Calculations on Zr₆CoSn₂ [No. 189] with r2SCAN+SOC yield an electronic DOS in a window of about ±0.4 eV centered on the Fermi energy of 0.971 states/eV per atom.